Computed values

* hydroxylated α-Al2O3(0001) (15.3 bridging OH/nm²), Si atom (in H2ISi; bonded to 2 H and I, and to O of the surface) of the adsorbed product of the step O-H* + SiH2I2 → O-SiH2I* + HI, coverage = 0.73/nm2: PBEsol ΔSCF on r2SCAN+rVV10 geometries (remark: its lab check passed, but had no case like this; the product may have lower forms) core-level Si 2p3/2 binding energy (from the vacuum level of the adsorbate-free surface, calibrated to one measured line) 105.77 eV
* amorphous form of In2O3, O atom (bonded to 4 In; 3.08 Å from the defect) at an O vacancy holding two H (charge +2; as one H on metal and a hydroxyl; the missing O was bonded to 4 In; nearest metals In at 2.0 Å, In at 2.1 Å, In at 2.7 Å, In at 2.8 Å and In at 3.8 Å): LAK on r2SCAN geometries (remark: such values missed their lab check; a learned potential made the glass; the sign means little, as η is near 1) quadrupole coupling C_Q of ¹⁷O 2.74 MHz
* 4H-SiC, Ta_i center, 4H polytype, charge 0, spin 1/2, about C3v symmetry, nucleus: Ta with 6 C at 2.19 to 2.36 Å and 6 Si at 2.25 to 2.48 Å, part of the defect and with the most spin: HSE (remark: transition-metal guests' couplings missed their lab check; much of the isotropic part may be the PAW potential's error; the PAW potential made test molecules' isotropic parts too large; the orbital term is left out, and may be large; the isotropic part lacks core polarization; in a test radical the isotropic part was over 25% off the all-electron value) principal ¹⁸¹Ta hyperfine value (smallest in size) -93.0 MHz, principal ¹⁸¹Ta hyperfine value (middle in size) -182 MHz, principal ¹⁸¹Ta hyperfine value (largest in size) -182 MHz
* aqueous [Ce(C2O4)(OH)(H2O)4], capped trigonal prismatic, doublet, ligand bound by 2 carboxyl O; ligand, in any protonation state: oxalate: ωB97M-V/SMD//B3LYP-D4 with 12 explicit outer waters total intrinsic atomic orbital charge on the outer waters 0.03 e
* single gas-phase pair of neutral Cr and Pb atoms, b = 0 trajectory on the lowest electronic state found, as a function of relative translational energy: scalar-relativistic CCSD(T) (remark: not checked against measurements) distance of closest approach (at 300 eV) 0.895 Å, distance of closest approach (at 1000 eV) 0.657 Å
* gaseous NHtBu, name: tert-butylaminyl radical: ωB97M-V//ωB97X-D3(BJ) (remark: not checked against measurements; spin-contaminated) vertical ionization energy 9.75 eV
* the gas-phase reaction SiCl2(NCMe) → SiCl2 + MeCN, NCMe: acetonitrile: ωB97M(2)//PBE0-D3(BJ) (remark: not checked against measurements) bond dissociation enthalpy at 298 K 37.6 kJ/mol
* single adatom of W on Mo(110) with one quarter of its top-layer sites taken by Co: RPBE (remark: the same calculation in r2SCAN+rVV10 missed its lab check on metal adatoms; the added element's arrangement is assumed) adsorption energy from the free atom (negative if bound) -6.283 eV
* reaction of adsorbed NH3 with adsorbed I to form adsorbed NH2 and HI on the Si-terminated (210) surface of TiSi (lattice constants b < c < a): RPBE//rev-vdW-DF2 (remark: not checked against measurements) reaction energy (each species adsorbed separately) 1.37 eV
* gaseous MgBr2, name: magnesium dibromide: binary-encounter-Bethe (BEB) theory on Hartree-Fock orbitals with an ωB97M-V threshold (remark: not checked against measurements) electron-impact ionization rate coefficient (Maxwellian electrons, kT = 2 eV) 3.7e-16 m³/s, electron-impact ionization rate coefficient (Maxwellian electrons, kT = 3 eV) 3.2e-15 m³/s, electron-impact ionization rate coefficient (Maxwellian electrons, kT = 5 eV) 2e-14 m³/s, electron-impact ionization rate coefficient (Maxwellian electrons, kT = 10 eV) 9.3e-14 m³/s
* amorphous SiO2 with 4.1 OH groups/nm², surface O atom (bonded to Si, and to Si of the adsorbate; 0.4 Å below the adsorbate-free surface's top heavy atom) beside the adsorbed product of the step O-SiH2I* + H2O → O-SiH2(OH)* + HI (earlier: SiH2I2 binds at O-H and loses I as HI), coverage = 0.69/nm2: r2SCAN on r2SCAN+rVV10 geometries (remark: one small patch, and a learned potential made the glass; the surface is metastable, as it has a lower form; the product may have lower forms) Bader charge of O (ground state) -1.62 e, Bader charge of O (with the core hole, counting its charge) -0.90 e
* hexagonal HfPdGa (P-62c), r²SCAN geometry: r2SCAN + spin-orbit coupling + Boltzmann transport with a constant relaxation time (remark: the same calculation in r2SCAN missed its lab check on Hall coefficients for a constant mean free path; so anisotropic that a polycrystal's value can lie far from the mean) ordinary weak-field Hall coefficient at 295 K (negative if electron-like) (field along a) -13.5 ×10⁻¹⁰ m³/C, ordinary weak-field Hall coefficient at 295 K (negative if electron-like) (field along c) -11.4 ×10⁻¹⁰ m³/C, ordinary weak-field Hall coefficient at 295 K (negative if electron-like) (averaged over directions) -12.8 ×10⁻¹⁰ m³/C
* one H trapped in an O vacancy in amorphous Ga2O3, q = -1, d(H–Ga) = 1.52 Å, d_min(H···O) = 2.53 Å: r²SCAN (remark: a learned potential made the glass; this method's wavenumbers just missed their lab check) highest harmonic wavenumber of H 2103 cm-1, Bader charge of H -0.34 e
* adsorbate-free RuAl(110), recoil ejection of Al from the surface, kick along the outward normal to the Al atom, which has 6 Al-Ru and 4 Al-Al bonds to the surface and lies 0.01 Å below the highest atom, 1.00 nm² cell at 0 K, one trajectory after a recoil of 7.821 eV: r2SCAN molecular dynamics kinetic energy of the Al along the normal (at 7.29 fs) 7.29 eV, kinetic energy of the Al along the normal (at 15 fs) 6.22 eV, kinetic energy of the Al along the normal (at 22 fs) 5.10 eV, kinetic energy of the Al along the normal (at 31.51 fs) 3.80 eV, kinetic energy of the Al along the normal (at 42.53 fs) 2.84 eV, kinetic energy of the Al along the normal (at 52.99 fs) 2.25 eV
* the reaction SiCl3F* → SiCl2F* + Cl* on Si-terminated IrSi(011) (axes b < a < c): harmonic transition-state theory on rev-vdW-DF2 (remark: this method missed its lab check on barriers) log10 of the forward rate constant in s⁻¹ (200 °C) 4.6, log10 of the forward rate constant in s⁻¹ (300 °C) 6.0, log10 of the forward rate constant in s⁻¹ (400 °C) 6.9, log10 of the backward rate constant in s⁻¹ (300 °C, per site at unit coverages) -8.3, log10 of the reaction probability per collision from the gas (300 °C) -6.8
* gaseous Mo(CO)6, name: hexacarbonylmolybdenum: ωB97X-D3(BJ) Hirshfeld charge on the Mo atom 0.18 e, Hirshfeld charge on each carbonyl ligand -0.03 e
* cubic TiN (Fm-3m), O_N at the (111) CTB with a cation twin plane: PBEsol on r2SCAN geometries (remark: not checked against measurements; the reference site may not be converged) segregation energy (on the site nearest the fault plane, negative if bound) -0.052 eV
* an isolated pair of neutral Ba and Pt atoms, lowest electronic state found, spin-unrestricted: scalar-relativistic LDA (remark: unlike r2SCAN's) net number of unpaired spins (0.5 Å apart) 0.00
* amorphous In-Ga-Zn-O (In:Ga:Zn = 1:3:6), In atom (with a share of the trapped electrons; neighbours O at 2.09, 2.13, 2.31 and 2.32 Å; nearest metal Zn at 2.60 Å; 4.65 Å from the defect) at interstitial H (charge -1; as a hydroxyl; nearest metals Zn at 2.4 Å, Zn at 2.5 Å, Zn at 2.6 Å, Ga at 2.6 Å and Zn at 3.0 Å): HSE06 ΔSCF on r2SCAN geometries (remark: not checked against measurements; a learned potential made the glass; metals trap two of the electrons, and in HSE06 such forms are almost never as stable as charge +1; includes a lasting rearrangement of the glass; without the cell's charged background, about 0.2 eV higher per unit of positive charge) core-level In 3d binding-energy shift (relative to its element's mean in the defect-free film) -0.77 eV
* bond scission in a free HfCl4(NH3) molecule to form HfCl4 and NH3: B2GP-PLYP-D3(BJ)//ωB97X-D3(BJ) (remark: not checked against measurements) bond dissociation energy at 0 K 1.00 eV
* the product complex of the gas-phase ligand exchange IrF6 + SiH2Cl2 → IrHF5 + SiHCl2F, quartet: PBE0-D3(BJ)//ωB97X-D3(BJ) (remark: not checked against measurements; strong spin-orbit coupling is left out) enthalpy at 298 K relative to the separated reactants -155.9 kJ/mol
* hexagonal GaN (P63mc), gallium vacancy at the mixed (a+c) threading dislocation, b = (1/3)⟨11-23⟩, u = [0001], gliding on (1-100), lowest-energy core of those found, linear defect density 1/(10.4 Å): dielectric-dependent r2SCAN hybrid on r2SCAN geometries (remark: the same calculation in r2SCAN missed its lab check in Si; the core shifts or is rebuilt, so it depends on the defects' spacing; may not be converged with the cell's size; a neighbour fills the vacancy at the core or in the bulk) binding energy to the dislocation (positive if they attract, Fermi level at mid-gap, charge +1 at the core and -1 in the bulk) 5.30 eV
* electron-attachment-induced cleavage of vapor-phase PdOF into neutral PdO and the atomic fluorine anion: CCSD(T)//ωB97X-D3(BJ) (remark: not checked against measurements) thermochemical threshold energy at 0 K 0.57 eV
* hydroxylated monoclinic ZrO2(-111), with 4.5 bridging OH per nm², surface O atom (bonded to H and Zr; accepting an H bond from O; 0.8 Å above the adsorbate-free surface's top heavy atom) beside intact adsorbed MeOH, coverage 0.75 per nm²: r2SCAN on r2SCAN+rVV10 geometries (remark: a bond of the surface opens) Bader charge of O (ground state) -1.28 e, Bader charge of O (with the core hole, counting its charge) -0.78 e
* SiClF dissociation into SiF and Cl on NiSi(010): non-spin-polarized r2SCAN+rVV10//rev-vdW-DF2 (remark: the same calculation in rev-vdW-DF2 missed its lab check; these minima needn't be the lowest) forward barrier from the local minimum just before the transition state 0.057 eV, reverse barrier from the local minimum just after the transition state 0.452 eV
* Rh, Ni_Rh-V_Rh pair, in the lowest-energy configuration along its migration path: RPBE (remark: the same calculation in PBEsol missed its lab check) lowest principal value of the elastic dipole (positive if it expands the crystal) -11.4 eV, middle principal value of the elastic dipole (positive if it expands the crystal) -11.3 eV, highest principal value of the elastic dipole (positive if it expands the crystal) -9.7 eV
* reactant complex of the gas-phase ligand exchange Al(CH3)2Cl + AlCl3 → Al(CH3)Cl2 + Al(CH3)Cl2, multiplicity = 1: PW6B95-D3(BJ)//ωB97X-D3(BJ) (remark: not checked against measurements) enthalpy at 298 K relative to the separated reactants -139.1 kJ/mol
* HfCl4 adsorbed on a freestanding MoS2 monolayer with one S vacancy per 16 top-layer S sites, adsorbed as the whole molecule, 0.72 per square nanometre: ωB97M-V//r2SCAN+rVV10 (remark: not checked against measurements) adsorption energy (negative if bound) -0.65 eV
* cubic ordered Mg0.75Cd0.25Te (P-43m), Sr_Cd center, ordered phase of the alloy: DD-RSH-CAM (remark: this charge state isn't settled) distance from the Sr atom to its nearest neighbour, Te (charge +1) 3.13 Å, displacement of the Sr atom from the lattice site (charge +1) 0.43 Å, distance from the Sr atom to its nearest neighbour, Te (charge 0) 3.11 Å, displacement of the Sr atom from the lattice site (charge 0) 0.01 Å
* rutile TiO2 with 2 Ti replaced by Al and 1 oxygen vacancy in a supercell of 8 formula units, film orientation: (001), biaxial strain: 0%, space group: Cm, configuration: lowest in energy found: LDA (remark: not checked against measurements) strain energy relative to the stress-free cell 0.0 meV per formula unit, mean in-plane stress (positive if tensile) 0.0 GPa
* ScF3(100) at its fivefold site, reaction Sc* + 3 F* + PMe3(g) → Sc vacancy + ScF3(PMe3)(g) at a top Sc atom (originally bonded to 5 F), 1.62 nm² cell: ωB97M-V//r2SCAN+rVV10 (remark: not checked against measurements; the vacancy's form may be peculiar to r2SCAN+rVV10) overall reaction energy per atom removed 4.16 eV
* wurtzite ZnO (P63mc), Bi on Zn's site, charge +1, no free-carrier scattering, averaged over directions: PBEsol (partly with r2SCAN force constants) + T-matrix and Boltzmann transport (remark: the same calculation in r2SCAN missed its lab check on dopants that give free carriers; the defect's scattering is probably a little low) threshold defect concentration (lowering the lattice thermal conductivity at 300 K by 10%) 4.1e+18 cm⁻³, threshold defect concentration (lowering the lattice thermal conductivity at 300 K by 50%) 9.9e+19 cm⁻³